Simulation summary

According to HSE06 (partly with r²SCAN force constants) + T-matrix and Boltzmann transport, Na on the C site in beta-SiC (1×10²⁰ cm⁻³ defects in the +3 charge state, Na displaced from the lattice site on relaxation, without phonon–carrier scattering) (remark: the same calculation in r2SCAN missed its lab check on dopants that give free carriers; the defect's scattering is probably a little low; from a small supercell, whose images affect the defect strongly; rough, as an atom is too loosely held to be harmonic) has a lattice thermal conductivity reduction at 300 K of 77 % and an added lattice thermal resistivity Δ(1/κ$_{L}$) at 300 K of 6.1 m K/kW. At the PBE0-D3(BJ)//ωB97X-D3(BJ) level, the gas-phase dissociative electron attachment e⁻ + WF5(SH) → WF4(SH)⁻ + F (remark: not checked against measurements; a ground state's spin is unsure) shows a minimum energy thermochemically required for the reaction at 0 K of 2.21 eV. At the PBEsol level, the migration of a lattice Au atom into a neighboring V_Au site in AuAl (P2$_{1}$/m, #11) (2e → 2e migration between Au sites with nearest neighbor Al at 2.61 and 2.59 Å respectively, jump length 3.1 Å, jump vector [-0.12, 0, -0.48] in units of the cell vectors, β = 92° setting) (remark: not checked against measurements) shows a migration barrier of 1.30 eV and a migration energy of the reverse jump, E$_{m}$,rev of 1.21 eV. At the HSE06 level, Ca on the Al site in α-Al$_{2}$O$_{3}$ (N↑ − N↓ equivalent to 1 μB at q = 0 and 0 μB at q = -1) shows a configuration-coordinate difference ΔQ between the q = 0 and q = -1 equilibrium geometries of 1.68 amu^½ Å and a largest atom displacement on changing charge state, 0/-1 of 0.16 Å. At the HISS level, H_O (one H on an O site) in amorphous InGaZnO$_{4}$ (averaged over sites, E$_{F}$ = CBM, ½O$_{2}$ and ½H$_{2}$ references) (remark: a learned potential made the glass; not checked against measurements; some of its traps are shallow in r2SCAN, and may ionise in a larger cell) shows a formation energy in charge state -1 of 4.76 eV. At the r²SCAN+rVV10//rev-vdW-DF2 level, Mo(N(CH3)2)3 adsorbed on Si-terminated tetragonal MoSi2(112) (remark: the same calculation in rev-vdW-DF2 missed its lab check) shows a formation energy w.r.t. Mo(s) + CH$_{4}$(g) + NH$_{3}$(g) + H$_{2}$(g) of 3.41 eV. At the LDA level, Y/Ta-substituted CaTiO$_{3}$ in the perovskite structure (1 Ti-site Y and 1 Ti-site Ta per 8 f.u.) (stress-free P1 cell, most stable ordering found, pseudocubic frame with a ≤ b ≤ c) (remark: not checked against measurements) shows a lattice parameter a of 3.818 Å, a cell length b of 3.819 Å, a length of lattice vector c of 3.838 Å, a V/Z of 55.93 Å^3, an average inter-octahedral bond angle at the shared anions of 149.7 ° and a maximum deviation of the cell angles from 90° of 1.6 °. According to PBEsol ΔSCF on r²SCAN geometries, a Zr vacancy adjacent to Cl on the O site in m-ZrO$_{2}$ (charge -3, on the O site with 3 Zr at 2.05 to 2.16 Å, atom: Zr with 6 O at 2.06 to 2.26 Å and 1 Cl at 2.59 Å, 2.6 Å from the defect) (remark: such values missed their lab check, which had only other elements) has a Zr 3d core-electron binding energy shift (ΔCEBE) relative to the pristine lattice of -0.47 eV. At the HSE06 on r²SCAN geometries level, an O atom (of a hydroxyl; neighbours Ga at 1.93 Å (which has 5 O), In at 2.08 Å (6 O); H at 0.979 Å; 0.98 Å from the defect) at interstitial H (charge -1; as a hydroxyl; nearest metals Ga at 2.4 Å, In at 2.7 Å, In at 2.9 Å, Zn at 2.9 Å and In at 3.1 Å) in amorphous oxide with a metal composition of In:Ga:Zn = 2:1:1 (remark: such values missed their lab check; a learned potential made the glass; the structure isn't a minimum in HSE06; it may ionize in a larger cell; metals trap two of the electrons, and in HSE06 such forms are almost never as stable as charge +1; includes a lasting rearrangement of the glass; the sign means little, as η is near 1) shows a ¹⁷O quadrupole coupling constant (C_Q) of 6.75 MHz and an EFG asymmetry parameter η of 0.88. According to HSE06, a Ga vacancy adjacent to Al on the Ga site in GaN (charge -1, spin 1, about C1 symmetry, nucleus: Al with 4 N at 1.80 to 1.92 Å, part of the defect, 3.87 Å from the atom with the most spin) has a quadrupole coupling constant C$_{Q}$(²⁷Al) of -8.49 MHz, an EFG asymmetry parameter η of 0.19, a Voronoi atomic spin population ρ of -0.002 electrons and an atomic p spin population ρ$_{p}$ (PAW sphere) of -0.001 electrons. At the ωB97M-V//ωB97X-D3(BJ) level, gaseous SnEtCl (name: chloro(ethyl)tin) shows a Sn 5p AO contribution to the ionized MO (vertical ionization) of 33 %, a C 2p AO contribution to the ionized MO (vertical ionization) of 32 %, a Sn 5s AO contribution to the ionized MO (vertical ionization) of 16 %, a Cl 3p AO contribution to the ionized MO (vertical ionization) of 9 %, a H 1s AO contribution to the ionized MO (vertical ionization) of 6 % and an rms radius of the orbital vacated by ionization without geometry relaxation of 2.0 Å. At the r²SCAN+rVV10//rev-vdW-DF2 level, the reaction Si3H8* → SiH3SiH2SiH2* + H* on Si-terminated ZrSi2(021) (axes c < a < b) (remark: the same calculation in rev-vdW-DF2 missed its lab check; a pose with a barely broken bond is lower) shows a transition-state energy relative to the adsorbed reactant of 0.17 eV. At the r²SCAN+rVV10 level, the reaction Hf(NMe2)4 → Hf(NMe2)3* + NMe2* (Hf(NMe2)4 = tetrakis(dimethylamido)hafnium) at a full inhibitor layer of 1,3-dimethylimidazol-2-ylidene (bound by IMe → C5H7N2* + ½ H2; 3.4 per nm²), less one molecule per cell, on pristine Cu(111) (in-plane cell area 1.48 nm²) (remark: the inhibitors move aside, over an unknown barrier) shows a Bader partial charge on the reacting Cu atom in the transition-state structure of 0.18 e, a Bader partial charge on the reacting Hf atom in the transition-state structure of 2.35 e and a Bader partial charge on the reacting N atom in the transition-state structure of -1.10 e. According to r²SCAN-D4/SMD//B3LYP-D4, H$_{3}$PO$_{4}$ attack on Si(OH)$_{3}$-OH in water with cleavage of the Si-O bond (3 additional explicit H₂O, etchant at 1 mol L⁻¹, associative reaction path) (remark: this method missed its lab check) has a G$_{rel}$ of the reactant complex (RC) at 25 °C, with the infinitely separated reactants set to zero of 4.0 kJ mol⁻¹, a ΔG of TS1 for Si-O bond formation at 25 °C with respect to the separate reactants of 47.8 kJ mol⁻¹, a G$_{rel}$ of the 1st intermediate (adduct, T = 25 °C, referenced to separated reactants) of 42.7 kJ mol⁻¹, a TS2 free energy referenced to the free reactants (H-transfer step, T = 25 °C) of 52.1 kJ mol⁻¹, a second-intermediate free energy referenced to the free reactants (adduct, 25 °C) of 40.9 kJ mol⁻¹ and a Gibbs free energy of TS3 (Si-O bond cleavage) relative to the separated reactants at 25 °C of 44.7 kJ mol⁻¹. At the PBE0-D3(BJ)/SMD//B3LYP-D4 level, the aqueous cleavage of the Ge-Ge bond of Ge(GeH3)(OH)2-GeH3 (a cluster model of germanium) by water (helped by F⁻) (3 further explicit waters, etchant at 1 mol/L, direct path with no adduct) (remark: this method missed its lab check) shows a G$_{rel}$ of the reactant complex (RC) at 25 °C, with the infinitely separated reactants set to zero of 10.6 kJ mol⁻¹, a G$_{TS1}$ − ΣG(isolated reactants) at 25 °C (forming Ge–O and breaking Ge–Ge with H transfer) of 112.6 kJ mol⁻¹, a Gibbs energy of the first intermediate relative to the separated reactants (with the bond broken and a new group on the center, 25 °C) of 102.8 kJ/mol, a relative free energy of the bond-cleaved second intermediate bearing a new group on its center (25 °C, sum of isolated reactants set to zero) of 111.1 kJ mol⁻¹, a free energy of the H-transfer transition state TS3 relative to the isolated reactants at 25 °C of 108.3 kJ mol⁻¹ and a ΔG(separated reactants → product complex) at 25 °C of 11.3 kJ mol⁻¹. At the binary-encounter-Bethe (BEB) theory on Hartree-Fock orbitals with an ωB97M-V threshold level, gaseous ZnCl(OEt) (name: chloro(ethoxo)zinc) (remark: not checked against measurements) shows a maximum total ionisation cross section by electron impact of 12.2 Å² and an electron energy at the peak of the ionisation cross section of 82 eV. At the r²SCAN molecular dynamics level, the recoil ejection of SiCl from the surface of Cl-passivated Si(111) (one Cl per top-layer Si) (kick 50° from the outward normal at a random open azimuth to the group SiCl as a whole, which has 3 Si-Si bonds to the surface and whose Si lies 2.06 Å below the highest atom, 1.15 nm² cell at 0 K, one trajectory after a recoil of 8.811 eV) shows an instantaneous restoring force experienced by the SiCl moiety at time 175.3 fs of 0.10 eV/Å, an instantaneous restoring force experienced by the SiCl moiety at time 210.76 fs of 0.12 eV/Å and an instantaneous restoring force experienced by the SiCl moiety at time 243.68 fs of 0.05 eV/Å. At the optB88-vdW//rev-vdW-DF2 level, CCHC(CC)CHCHCC adsorbed on the Ru(0001) surface precovered with 7.9 × 10^14 O atoms/cm² (slab cell with a surface area of 1.02 nm²) (remark: the same calculation in rev-vdW-DF2 missed its lab check on clean surfaces) shows a formation energy relative to CH$_{4}$(g) and H$_{2}$(g) of 13.19 eV and an E$_{ads}$ − E$_{ads}$(clean surface), positive if weaker of 2.98 eV. According to r²SCAN + T-matrix and Boltzmann transport, As at an interstitial site in zincblende BP (charge -1, defect conc. 1E20 cm-3, w/o free-carrier scattering) (remark: this method missed its lab check on dopants that give free carriers) has a thermal conductivity (lattice part, 200 K) of 199 W/(m·K), a thermal conductivity (lattice part, 400 K) of 99.8 W/(m·K) and a thermal conductivity (lattice part, 600 K) of 72.8 W/(m·K). At the HSE06 ΔSCF level, a Si atom (bonded to 4 N at 1.69 to 1.77 Å; 3.8 Å into the amorphous Si2N2O from the interface) in a stack of Si$_{2}$N$_{2}$O on (001)-oriented Si (remark: atoms' shifts narrowly missed their lab check; one small model of the interface; the frozen core made Si's shifts 12% too large in test molecules; includes this model's interface dipole) shows a Si 2p core-level shift with respect to the mean binding energy in the silicon interior of 2.69 eV. According to LAK on r²SCAN geometries, a Ga atom (bonded to 4 O; to 5 O without the defect; 2.41 Å from the defect) at an O vacancy (charge 0; the missing O was bonded to 2 In and 2 Ga; nearest metals In at 2.1 Å, In at 2.1 Å, Ga at 2.1 Å, Ga at 2.4 Å and In at 3.5 Å) in amorphous In-Ga-Zn oxide (In:Ga:Zn = 3:2:1) (remark: such values missed their lab check; a learned potential made the glass) has a quadrupole interaction constant C_Q of the ⁷¹Ga nucleus of 27.8 MHz. According to r²SCAN+rVV10, Ga on S's site in free-standing monolayer 2H-MoS2 (remark: not checked against measurements) has a neutral formation energy referenced to solid Ga and α-S of 3.45 eV. According to HISS, a-InGaZnO (In:Ga:Zn = 3:1:2) with one O atom replaced by N (n-type limit (E$_{F}$ at the CBM), ½N$_{2}$ and ½O$_{2}$ reservoirs, O site with pre-defect bonds to In of 2.10, 2.18, 2.21 and 2.27 Å) (remark: a learned potential made the glass; not checked against measurements, and a related check on crystals missed; one site in one model; includes a lasting rearrangement of the glass) has a formation energy in charge state +1 of 6.07 eV. At the rev-vdW-DF2//r²SCAN+rVV10 level, the reaction In(CH3)3(g) + H* → In(CH3)2* + CH4(g) (exchange with a surface group; the molecule's C atom bonds to the surface group's H atom, and the rest of the molecule stays on the surface) at a surface Al atom on hydrogen-terminated AlN(0001) surface (3/4 ML H, 1.00 nm² supercell) (remark: not checked against measurements; other bonds change too) shows an energy of the separated products relative to the separated reactants of -2.97 eV. According to r2SCAN, N on O's site next to a vacancy of In in bixbyite In2O3 (Ia-3) (charge +4, C1 symmetry, local vibrational mode: the 6th highest of 6 found about its light atoms, mostly of atoms other than the defect's N) (remark: its lab check passed, but had no case like this; further local modes may be missing) has a harmonic wavenumber shift Δν for ¹⁵N-for-¹⁴N substitution at the defect's nitrogen atom of -1.4 cm^-1. At the HSE06//r²SCAN+rVV10 level, an originally bare rutile-type SnO$_{2}$(110) slab with 2.3 O nm⁻² removed and 2 Cl added in place of each (1.29 nm² slab cell) (remark: sensitive to the slab's thickness) shows a VBM of the upper half of the slab vs. vacuum of -8.79 eV and an E$_{CBM}$ − E$_{vac}$ for the slab's top half of -5.79 eV. At the transition-state theory on r²SCAN+rVV10 level, the reaction O-H* + SiMe2(NMe2)2 → O-SiMe2(NMe2)* + HNMe2 (SiMe2(NMe2)2 = bis(dimethylamino)dimethylsilane) on amorphous HfO2 with 6.7 OH per nm² (1.19 nm² cell, gas at 10 Pa) (remark: this method missed its lab check on sticking probabilities; one patch of a glass that a learned potential made; other bonds change too) shows a log10 of the net rate per site in s⁻¹ at 150 °C, ignoring competing reactions of 0.9, a log10 of the net rate per site in s⁻¹ at 250 °C, ignoring competing reactions of -0.2, a log10 of the net rate per site in s⁻¹ at 350 °C, ignoring competing reactions of -0.9 and a log10 of the net rate per site in s⁻¹ at 450 °C, ignoring competing reactions of -1.4. At the PBEsol + transition-state theory with r²SCAN vibrations level, W_Si-V_Si pair in W$_{5}$Si$_{3}$ (I4/mcm, #140) (remark: the same calculation in r2SCAN missed its lab check on diffusion in compounds; a lower path may exist) shows a log10 D$_{defect}$ (cm²/s) at 300 °C, in-plane (⊥ c) of -46.7. At the r2SCAN level, As on the Si site in β-Si$_{3}$N$_{4}$ (charge +1, atom: Si with 4 N at 1.72 to 1.76 Å, 2.9 Å from the defect) shows a net Bader charge on Si in the ground state of 3.09 e and a Bader charge difference Δq of Si (defective minus pristine crystal) of 0.01 e. At the rev-vdW-DF2 level, Ni(CO)_ad on the mixed Ni–Si termination of NiSi(111) already covered by Si adatoms at an areal density of 13.0 nm⁻² (slab cell with a surface area of 1.16 nm²) shows a net atoms-in-molecules (AIM) charge of the adsorbate of -0.31 e, an adsorbate-induced work function change of 0.19 eV and a highest harmonic vibrational frequency of the adsorbate of 2015 cm^-1. At the r2SCAN level, a Ga atom (bonded to 5 O; 2.72 Å from the defect) at interstitial H (charge +1; as a hydroxyl; nearest metals Ga at 2.4 Å, Zn at 2.5 Å, Zn at 2.5 Å, Ga at 2.7 Å and Ga at 2.8 Å) in amorphous Ga-Zn oxide (Ga:Zn = 2:1) (remark: such values missed their lab check; a learned potential made the glass) shows a quadrupole interaction constant C_Q of the ⁷¹Ga nucleus of 12.0 MHz and an EFG asymmetry parameter η of 0.74. At the r²SCAN+rVV10 level, scandium-doped wurtzite GaN (50% of cation sites) ((0001) film, 0% biaxial strain, one Ga$_{24}$Sc$_{24}$N$_{48}$ SQS) (remark: not checked against measurements) shows a lattice parameter a of 3.383 Å and a unit-cell dimension along the c axis of 5.098 Å.